CH$_{3}$C(C)NH$_{2}$(a) → CH$_{3}$C(C)NH(a) + H(a) on the Pt(111) facet by rev-vdW-DF2 (remark: this method missed its lab check) -> activation barrier from the adsorbed reactant 1.07 eV
Al(CH3)2(Cp)* → Al(CH3)(Cp)* + CH$_{3}$* on the Al/Ir-terminated IrAl(110) surface by rev-vdW-DF2 (remark: this method missed its lab check; an adsorbate's ring lies on the surface, and has nearly left its metal; close to its periodic image, so may depend on the cell's size) -> activation barrier from the adsorbed reactant 0.32 eV
elementary step SiCl$_{4}$* → SiCl$_{3}$* + Cl* on RuSi(110) (CsCl structure, Ru/Si termination) precovered with 6.2 Cl nm⁻², slab area 0.97 × 10⁻¹⁴ cm² per cell by r2SCAN+rVV10//rev-vdW-DF2 (remark: the same calculation in rev-vdW-DF2 missed its lab check on clean surfaces' barriers; the search may have missed a lower arrangement of the layer; DFT didn't follow the whole path) -> activation barrier from the adsorbed reactant 1.88 eV, energy of the transition state relative to the gas-phase reactant 1.50 eV
AlH$_{2}$(dmap)* dissociation to AlH$_{2}$* + dmap* on Ni(111), dmap: 1-dimethylamino-2-propoxide by r2SCAN+rVV10//rev-vdW-DF2 (remark: the same calculation in rev-vdW-DF2 missed its lab check; only an estimate, as no saddle converged; a reactant or product has no intact minimum; further bonds break past the saddle) -> activation barrier from the adsorbed reactant 1.71 eV, energy of the transition state relative to the gas-phase reactant -1.03 eV
decomposition of Al(CH$_{3}$)$_{3}$* to Al(CH$_{3}$)$_{2}$* + CH$_{3}$* on CH$_{3}$-covered Al/Sc-terminated Al$_{3}$Sc(111) at 8.6 CH$_{3}$/nm², slab area 1.16 × 10⁻¹⁴ cm² per cell by RPBE//rev-vdW-DF2 (remark: the barrier may be too high, as the path starts above the reactants' lowest state; the reactant is unbound in this method, so this means little) -> activation barrier from the adsorbed reactant 2.85 eV
decomposition of surface-bound AlH(CH$_{3}$)$_{2}$Cl to surface-bound AlH(CH$_{3}$)Cl and CH$_{3}$ on aluminum-terminated Ni$_{2}$Al$_{3}$(10$\bar{1}$1) by optB88-vdW//rev-vdW-DF2 (remark: the same calculation in rev-vdW-DF2 missed its lab check) -> activation barrier from the adsorbed reactant 0.38 eV
RhCl(PF3)2(ads) → RhCl(PF3)(ads) + PF3(ads) on Cl-covered Rh(211), initial Cl coverage 5.6 atoms nm⁻², lateral cell area: 1.78 nm² by rev-vdW-DF2 (remark: this method missed its lab check on clean surfaces' barriers; a bond is so stretched that an adsorbate may be little more than its pieces; an adsorbed state may be short-lived; it may split as it lands) -> activation barrier from the adsorbed reactant 0.05 eV
reaction Si3H8* → SiH3SiH2* + SiH3* on Ni-terminated δ-Ni2Si(100) (axes b < a < c) precovered with 13.4 Si per nm², slab area 1.05 × 10⁻¹⁴ cm² per cell by rev-vdW-DF2 (remark: this method missed its lab check on clean surfaces' barriers; the surface itself rearranges) -> activation barrier from the adsorbed reactant 0.65 eV, reverse activation barrier from the separately adsorbed products 2.15 eV, energy of the transition state relative to the gas-phase reactant 0.03 eV
CHCCC(ads) → CCCC(ads) + H(ads) on RuAl(110) with mixed Al/Ru termination by RPBE//rev-vdW-DF2 -> activation barrier from the adsorbed reactant 0.69 eV
SiH$_{3}$N(CH$_{3}$)$_{2}$* → SiH$_{2}$N(CH$_{3}$)$_{2}$* + H* on NbSi$_{2}$(10$\bar{1}$2), Si-terminated, 3.9 CH$_{3}$O nm⁻² precoverage, slab area 1.53 × 10⁻¹⁴ cm² per cell by RPBE//rev-vdW-DF2 (remark: an adsorbed state may be short-lived; the layer rearranges into a higher form than its reference, and a lower one may exist; the top lies below the separated reactants or products) -> activation barrier from the adsorbed reactant -0.01 eV
the reaction SiH(CH3)3* → Si(CH3)3* + H* on Mo(110) precovered with 10.7 Si per nm², 1.12 nm² cell by r2SCAN+rVV10//rev-vdW-DF2 (remark: the same calculation in rev-vdW-DF2 missed its lab check on clean surfaces' barriers) -> activation barrier from the adsorbed reactant 0.10 eV, energy of the transition state relative to the gas-phase reactant -0.38 eV
reaction Co(EtCp)2* → Co(cyclo[C(CHCH3)CHCHCHCH])(EtCp)* + H* on Si-terminated CoSi2(111) precovered with 2.7 N(CH3)2 per nm², slab area 1.49 × 10⁻¹⁴ cm² per cell by rev-vdW-DF2 (remark: this method missed its lab check on clean surfaces' barriers) -> activation barrier from the adsorbed reactant 1.18 eV, energy of the transition state relative to the gas-phase reactant -0.21 eV, energy of the transition state less that on the clean surface, both relative to the gas 0.34 eV
Al(CH$_{3}$)Cl$_{2}$* dissociating to Al(CH$_{3}$)Cl* + Cl* on Al/Cu-terminated θ-CuAl$_{2}$(101) by r2SCAN+rVV10//rev-vdW-DF2 (remark: the same calculation in rev-vdW-DF2 missed its lab check) -> activation barrier from the adsorbed reactant 0.07 eV, energy of the transition state relative to the gas-phase reactant -1.57 eV
surface reaction SiIOCH$_{3}$(a) → CH$_{3}$O(a) + SiI(a) on ZrSi$_{2}$(021) terminated by Si (cell with c < a < b) by r2SCAN+rVV10//rev-vdW-DF2 (remark: the same calculation in rev-vdW-DF2 missed its lab check) -> activation barrier from the adsorbed reactant 0.75 eV
CH$_{3}$OH* → CH$_{3}$O* + H* on the Sc/Si-terminated ScSi(010) surface (lattice constants c < a < b) by r2SCAN+rVV10//rev-vdW-DF2 (remark: the same calculation in rev-vdW-DF2 missed its lab check) -> activation barrier from the adsorbed reactant 0.43 eV, energy of the transition state relative to the gas-phase reactant -0.59 eV
H loss from adsorbed HCOOH to give COOH* and H* on Ir(211) after preadsorption of 1.6 C5H5 per nm², slab area 1.82 × 10⁻¹⁴ cm² per cell by r2SCAN+rVV10//rev-vdW-DF2 (remark: the same calculation in rev-vdW-DF2 missed its lab check on clean surfaces' barriers) -> activation barrier from the adsorbed reactant 0.12 eV, reverse activation barrier from the separately adsorbed products 1.39 eV
the reaction SiF3I* → SiF2I* + F* on Mo/Si-terminated tetragonal MoSi2(110) by optB88-vdW//rev-vdW-DF2 (remark: the same calculation in rev-vdW-DF2 missed its lab check; only an estimate, as no saddle converged) -> activation barrier from the adsorbed reactant 0.48 eV, energy of the transition state relative to the gas-phase reactant -0.36 eV
the reaction Ni(EtCp)2* → Ni(cyclo[C(CHCH3)CHCHCHCH])(EtCp)* + H* on Ni/Si-terminated NiSi(010) (axes b < a < c) by RPBE//rev-vdW-DF2 (remark: may include a sideways shift of the top layer, which this method favours) -> activation barrier from the adsorbed reactant 0.87 eV, energy of the transition state relative to the gas-phase reactant 0.15 eV
the reaction OH* → H* + O* on Si-terminated IrSi(011) (axes b < a < c) precovered with 15.3 Si per nm², 1.57 nm² cell by optB88-vdW//rev-vdW-DF2 (remark: the same calculation in rev-vdW-DF2 missed its lab check on clean surfaces' barriers; the barrier may be too high, as the path starts above the reactants' lowest state; the surface itself rearranges; the layer is metastable) -> activation barrier from the adsorbed reactant 0.77 eV, energy of the transition state less that on the clean surface, both relative to the gas -0.86 eV
decomposition of surface-bound Ni(CH$_{3}$)Cl to surface-bound NiCl and CH$_{3}$ on aluminum-terminated NiAl(100) by RPBE//rev-vdW-DF2 (remark: the saddle has no imaginary mode on a rigid slab) -> activation barrier from the adsorbed reactant 0.45 eV
H elimination from adsorbed SiH$_{3}$N(CH$_{3}$)$_{2}$ to adsorbed SiH$_{2}$N(CH$_{3}$)$_{2}$ on Si-terminated RhSi(011) (MnP-type, lattice axes b < a < c) carrying 7.6 Cl/nm², slab area 1.58 × 10⁻¹⁴ cm² per cell by optB88-vdW//rev-vdW-DF2 (remark: the same calculation in rev-vdW-DF2 missed its lab check on clean surfaces' barriers; the layer rearranges into a higher form than its reference, and a lower one may exist) -> activation barrier from the adsorbed reactant 0.09 eV, energy of the transition state relative to the gas-phase reactant -0.76 eV, energy of the transition state less that on the clean surface, both relative to the gas 0.87 eV
Cl loss from adsorbed RhCl(CO)$_{2}$ to give Rh(CO)$_{2}$* and Cl* on the Al/Rh termination of RhAl(110) in the presence of preadsorbed Rh (15.8 atoms nm⁻²), slab area 1.01 × 10⁻¹⁴ cm² per cell by rev-vdW-DF2 (remark: this method missed its lab check on clean surfaces' barriers; the surface itself rearranges) -> activation barrier from the adsorbed reactant 0.04 eV
the reaction HfHCpCl2* → HfHCl2* + (Cp)* on Hf/N-terminated HfN(100) by optB88-vdW//rev-vdW-DF2 (remark: the same calculation in rev-vdW-DF2 missed its lab check; DFT didn't follow the whole path) -> activation barrier from the adsorbed reactant 1.39 eV
WSi$_{2}$(112) surface reaction WOCl$_{4}$* → WCl$_{4}$* + O* (tetragonal structure, Si-terminated slab, 12.1 at./nm² of preadsorbed O), slab area 1.24 × 10⁻¹⁴ cm² per cell by RPBE//rev-vdW-DF2 (remark: the surface itself rearranges; it may split as it lands; the barrier may be far too high, as the path may not begin at the reactant's lowest pose; the layer rearranges into a higher form than its reference, and a lower one may exist; may include a further rebuilding of the surface) -> activation barrier from the adsorbed reactant 3.19 eV